Simulation summary

Formula; System; Method; Remark; Highest filled level relative to the polar Pca21 film's (aligned at the anions) [eV]; Lowest empty level relative to the polar Pca21 film's (aligned at the anions) [eV]
antipolar HfO2, orthorhombic, SG 61 (Pbca); lattice-matched to the polar phase's (111) plane under -1% biaxial strain, in its own preferred orientation by energy; HSE06 on r2SCAN+rVV10 geometries; not checked against measurements; -0.13; -0.20
antipolar orthorhombic (Pbca) Hf0.5Zr0.5O2 with Sc on 6.25% of the cation sites and compensating vacancies on 1.56% of the O sites; clamped to the polar phase's (001) plane at -1% biaxial strain, in its own lowest orientation, one quasi-random Hf15Zr15Sc2O63 cell; HSE06 on r2SCAN+rVV10 geometries; not checked against measurements; -0.11; -0.03
Y,Nb-codoped polar orthorhombic ZrO2 (Pca2₁) with 6.25% Y and 6.25% Nb on the cation sites; in-plane lattice fixed to the polar phase's (001) plane at -2% biaxial strain, most stable orientation of this phase, one Zr28Y2Nb2O64 special quasirandom structure; HSE06 on r2SCAN+rVV10 geometries; not checked against measurements; -0.04; -0.06
antipolar orthorhombic (Pbca) Hf0.5Zr0.5O2 with Mg on 3.12% of the cation sites and compensating vacancies on 1.56% of the O sites; clamped to the polar phase's (001) plane at -3% biaxial strain, in its own lowest orientation, one quasi-random Zr16Hf15MgO63 cell; HSE06 on r2SCAN+rVV10 geometries; not checked against measurements; -0.20; -0.03
t-Hf0.5Zr0.5O2 (space group P42/nmc) with uncompensated vacancies on 1.56% of the O sublattice; in-plane lattice fixed to the polar phase's (001) plane at -2% biaxial strain, most stable orientation of this phase, one Hf16Zr16O63 special quasirandom structure; HSE06 on r2SCAN+rVV10 geometries; not checked against measurements; 0.27; 0.06
monoclinic (P21/c) HfO2 with Ti on 6.25% of the cation sites; clamped to the polar phase's (001) plane at -1% biaxial strain, in its own lowest orientation, one quasi-random Hf30Ti2O64 cell; HSE06 on r2SCAN+rVV10 geometries; not checked against measurements; -0.06; 0.01
P21/c HfO2 with 6.25% of the cations replaced by Si; in-plane lattice fixed to the polar phase's (111) plane at +1% biaxial strain, most stable orientation of this phase, one Hf30Si2O64 special quasirandom structure; HSE06 on r2SCAN+rVV10 geometries; "not checked against measurements; the monoclinic phase is strongly distorted"; -0.03; 0.12
Ge-substituted Pbca Hf0.5Zr0.5O2 (antipolar orthorhombic), Ge/(all cations) = 6.25%; in-plane lattice fixed to the polar phase's (111) plane at +2% biaxial strain, most stable orientation of this phase, one Hf15Zr15Ge2O64 special quasirandom structure; HSE06 on r2SCAN+rVV10 geometries; not checked against measurements; 0.07; -0.51
Hf0.5Zr0.5O2 (monoclinic, P21/c); in-plane lattice fixed to the polar phase's (111) plane at -2% biaxial strain, most stable orientation of this phase, one Hf16Zr16O64 special quasirandom structure; HSE06 on r2SCAN+rVV10 geometries; "not checked against measurements; the monoclinic phase is strongly distorted"; -0.14; 0.03
antipolar Pbca phase of HfO2 with Mg substituted on 3.12% of the cation sites and 1.56% of the O sites vacant for charge compensation; in-plane lattice fixed to the polar phase's (111) plane at -2% biaxial strain, most stable orientation of this phase, one Hf31MgO63 special quasirandom structure; HSE06 on r2SCAN+rVV10 geometries; not checked against measurements; -0.09; 0.04
antipolar Pbca phase of ZrO2 with Sc substituted on 6.25% of the cation sites and 1.56% of the O sites vacant for charge compensation; in-plane lattice fixed to the polar phase's (111) plane at -3% biaxial strain, most stable orientation of this phase, one Zr30Sc2O63 special quasirandom structure; HSE06 on r2SCAN+rVV10 geometries; not checked against measurements; -0.08; -0.12
Al-doped tetragonal (P42/nmc) HfO2 with Al on 6.25% of cation sites and compensating vacancies on 1.56% of O sites; in-plane lattice fixed to the polar phase's (111) plane at +1% biaxial strain, most stable orientation of this phase, one Hf30Al2O63 special quasirandom structure; HSE06 on r2SCAN+rVV10 geometries; "not checked against measurements; the tetragonal cell is distorted, and is tetragonal only on average"; -0.08; 0.54
Ti-substituted Pbca Hf0.5Zr0.5O2 (antipolar orthorhombic), Ti/(all cations) = 6.25%; in-plane lattice fixed to the polar phase's (001) plane at +1% biaxial strain, most stable orientation of this phase, one Hf15Zr15Ti2O64 special quasirandom structure; HSE06 on r2SCAN+rVV10 geometries; not checked against measurements; -0.11; -0.14
tetragonal (P42/nmc) Hf0.5Zr0.5O2 with Ce on 6.25% of the cation sites; clamped to the polar phase's (001) plane at -3% biaxial strain, in its own lowest orientation, one quasi-random Hf15Zr15Ce2O64 cell; HSE06 on r2SCAN+rVV10 geometries; not checked against measurements; -0.12; 0.01
tetragonal (P42/nmc) Hf0.5Zr0.5O2 with Ca on 3.12% of the cation sites and compensating vacancies on 1.56% of the O sites; clamped to the polar phase's (001) plane at -3% biaxial strain, in its own lowest orientation, one quasi-random Zr16Hf15CaO63 cell; HSE06 on r2SCAN+rVV10 geometries; not checked against measurements; 0.01; 0.33
polar orthorhombic (Pca21) Hf0.5Zr0.5O2 with Y on 6.25% of the cation sites and compensating vacancies on 1.56% of the O sites; clamped to the polar phase's (001) plane at 0% biaxial strain, in its own lowest orientation, one quasi-random Hf15Zr15Y2O63 cell; HSE06 on r2SCAN+rVV10 geometries; not checked against measurements; 0.00; 0.00
antipolar orthorhombic (Pbca) HfO2 with Ba on 3.12% of the cation sites and compensating vacancies on 1.56% of the O sites; clamped to the polar phase's (001) plane at -2% biaxial strain, in its own lowest orientation, one quasi-random Hf31BaO63 cell; HSE06 on r2SCAN+rVV10 geometries; not checked against measurements; -0.19; -0.06
P21/c Hf0.5Zr0.5O2 with 6.25% of the cations replaced by Ga, charge-balanced by O vacancies at 1.56% site concentration; in-plane lattice fixed to the polar phase's (001) plane at 0% biaxial strain, most stable orientation of this phase, one Hf15Zr15Ga2O63 special quasirandom structure; HSE06 on r2SCAN+rVV10 geometries; not checked against measurements; -0.07; 0.21
polar orthorhombic (Pca21) Hf0.5Zr0.5O2 with Al on 6.25% of the cation sites and compensating vacancies on 1.56% of the O sites; in-plane lattice fixed to the polar phase's (001) plane at +2% biaxial strain, most stable orientation of this phase, one Hf15Zr15Al2O63 special quasirandom structure; HSE06 on r2SCAN+rVV10 geometries; not checked against measurements; -0.02; 0.03
antipolar orthorhombic (Pbca) ZrO2 with Ba on 3.12% of the cation sites and compensating vacancies on 1.56% of the O sites; clamped to the polar phase's (111) plane at +1% biaxial strain, in its own lowest orientation, one quasi-random Zr31BaO63 cell; HSE06 on r2SCAN+rVV10 geometries; not checked against measurements; -0.07; -0.07
polar orthorhombic (Pca21) HfO2 with Ca on 3.12% of the cation sites and compensating vacancies on 1.56% of the O sites; clamped to the polar phase's (111) plane at -2% biaxial strain, in its own lowest orientation, one quasi-random Hf31CaO63 cell; HSE06 on r2SCAN+rVV10 geometries; not checked against measurements; 0.00; 0.00
P21/c Hf0.5Zr0.5O2 with 6.25% of the cations replaced by Si; in-plane lattice fixed to the polar phase's (001) plane at -3% biaxial strain, most stable orientation of this phase, one Hf15Zr15Si2O64 special quasirandom structure; HSE06 on r2SCAN+rVV10 geometries; "not checked against measurements; the monoclinic phase is strongly distorted"; -0.17; 0.01
ZrO2 (monoclinic, P21/c); lattice-matched to the polar phase's (001) plane under -2% biaxial strain, in its own preferred orientation by energy; HSE06 on r2SCAN+rVV10 geometries; not checked against measurements; -0.12; -0.27
P21/c ZrO2 with 6.25% of the cations replaced by Ge; in-plane lattice fixed to the polar phase's (001) plane at 0% biaxial strain, most stable orientation of this phase, one Zr30Ge2O64 special quasirandom structure; HSE06 on r2SCAN+rVV10 geometries; not checked against measurements; 0.08; -0.40